orthorhombic Sc5Sb4S [Immm, #71], -1.6% [010] uniaxial strain
functional: r2SCAN
unit-cell parameter a: 4.056 Å
lattice parameter b: 5.705 Å
unit-cell parameter c: 20.50 Å
calculated density: 5.208 g cm⁻³
avg. NN distance r_NN: 2.822 Å
minimum distance from Sb to its nearest neighbors: 2.857 Å

tetragonal ZrCaN2 [I-42d, #122]
functional: r2SCAN
calculated density: 3.966 g cm⁻³
avg. NN distance r_NN: 2.164 Å
unit-cell parameter a: 5.525 Å
unit-cell parameter c: 8.740 Å
⟨d⟩ from the Ca site to its 4 NNs: 2.417 Å

tetragonal Ag2SrS2 [I4_1/amd, #141], +1.5% [100] uniaxial strain
functional: HSE06
cell volume per atom: 24.5 Å^3/atom

rhombohedral Sn2C9Si5 [R3m, #160]
functional: GFN1-xTB (tight binding)
remark: doubtful: it relaxed to a cell whose proportions differ from the given one's by over 8%
cell volume per atom: 11.7 Å^3/atom

trigonal VTe2 [P-3m1, #164]
functional: LDA
remark: doubtful: the cell is unstable against strain in DFT
bulk modulus: 39 GPa

tetragonal Re4YBaP4 [P4/mmm, #123], under 3 GPa pressure
functional: MACE-MPA-0 (machine-learned potential)
Voigt–Reuss–Hill shear modulus: 43.51 GPa
E_VRH: 115.9 GPa
elastic stiffness c11: 187.7 GPa
elastic stiffness c12: 81.62 GPa
elastic stiffness c13: 94.61 GPa
elastic stiffness c33: 128.7 GPa

orthorhombic BiPd6Pb [Cmmm, #65], ordered variant in Cmmm
functional: HSE06
density of states N(E) averaged over approximately E_F ± 0.4 eV: 0.350 states/eV per atom

RaO [P63/mmc]
functional: HSE06
bulk modulus: 66 GPa

tetragonal CSe2 [P4_2/mnm, #136], under 1 GPa pressure
functional: HSE06+D3
cell volume per atom: 29.2 Å^3/atom

tetragonal TlHBr2 [I4/mcm, #140], strained +3% in shear between [110] and [001]
functional: HSE06
avg. NN distance r_NN: 2.139 Å
minimum distance from Tl to its nearest neighbors: 3.465 Å
maximum first-shell bond length around thallium: 3.553 Å

cubic VNaN2 [Fd-3m, #227]
functional: r2SCAN
CBM effective mass: 0.25 m₀

Cd6Si2NF [Fm-3m]
functional: PBEsol
remark: without LO-TO splitting
highest optical phonon frequency at Γ: 381 cm^-1

monoclinic TiV2HfN2 [Pm, #6]
functional: r2SCAN
remark: doubtful: the cell's symmetry or starting geometry may have kept it from a lower structure
density of states N(E) averaged over approximately E_F ± 0.2 eV: 0.674 states/eV per atom

rhombohedral AlIn6Sb3As4 [R3m, #160]
functional: r2SCAN
calculated density: 6.663 g cm⁻³
avg. NN distance r_NN: 2.838 Å
unit-cell parameter a: 4.079 Å
unit-cell parameter c: 71.64 Å
⟨d⟩ from the Sb site to its 6 NNs: 3.004 Å

orthorhombic Au2V [Cmcm, #63]
functional: PBEsol
density of states N(E) averaged over approximately E_F ± 0.4 eV: 0.935 states/eV per atom
maximum local spin moment: 1.859 μ_B

monoclinic Al2HfF8 [C2/m, #12], ε_biax = +2% in the (010) plane
functional: HSE06
computed direct band gap: 4.037 eV
directionally averaged hole effective mass (harmonic mean): 1.959 m₀
strain energy E_s: 4.404 meV per atom
mean biaxial stress (tension positive): 2.915 GPa

trigonal Pb3Ge3S2Se4 [P-3m1, #164]
functional: PET-OMat-S (machine-learned potential)
ΔH_f: -0.37 eV per atom

tetragonal Co4SrBaP8 [P4/mmm, #123], under 12 GPa pressure
functional: LDA
density of states N(E) averaged over approximately E_F ± 0.4 eV: 0.535 states/eV per atom

hexagonal SnPtTi [P6_3/mmc, #194]
functional: LDA
density of states N(E) averaged over approximately E_F ± 0.2 eV: 0.834 states/eV per atom

Ag2CuIn2 [C2/m], +3% biaxial strain in the (010) plane
functional: LDA
cell volume per atom: 18.0 Å^3/atom

Cd3PbTe4 [Pm-3m]
functional: r2SCAN
calculated density: 7.340 g cm⁻³
avg. NN distance r_NN: 3.101 Å
unit-cell parameter a: 6.203 Å
⟨d⟩ from the Cd site to its 6 NNs: 3.101 Å

Ni6Nb7 μ phase
functional: r2SCAN
cell volume per atom: 14.3 Å^3/atom

trigonal Al10WTi [P312, #149], ε_biax = +1% in the (0001) plane
functional: r2SCAN
remark: doubtful
magnetic moment: 0.10 Bohr magnetons per atom

Pb3SnSeTe3 [R3m]
functional: HISS
computed E_g: 0.81 eV

Sn2SeTe, 2D sheet, both in-plane lattice constants changed by +1.2%
functional: r²SCAN-L
IP: 4.31 eV

orthorhombic GaInPSb [P222_1, #17], ε_biax = +3% in the (001) plane
functional: HSE06
remark: doubtful: the run may have ended in a false, metastable or unconverged electronic or spin state
computed E_g: 0.00 eV

hexagonal TlHf2C [P6_3/mmc, #194], -1.5% [0001] uniaxial strain
functional: PBEsol
cell volume per atom: 17.2 Å^3/atom

hexagonal AlKO2 [P6_3/mmc, #194]
functional: mBJ
CBM effective mass: 0.87 m₀

tetragonal AlNiCo [I4mm, #107]
functional: MACE-MPA-0 (machine-learned potential)
cell volume per atom: 11.6 Å^3/atom

trigonal Ga5ScB2N8 [P3m1, #156]
functional: LDA
remark: doubtful: it includes the strain energy of another functional's geometry
ΔH_f: -1.01 eV per atom

tetragonal SnPt6Cr [P4/mmm, #123]
functional: rVV10
magnetic moment: 0.37 Bohr magnetons per atom

orthorhombic NiNb [Pmma, #51], +1.2% [001] uniaxial strain
functional: TM
density of states N(E) averaged over approximately E_F ± 0.2 eV: 1.091 states/eV per atom
average Fermi velocity: 2.934 10⁵ m/s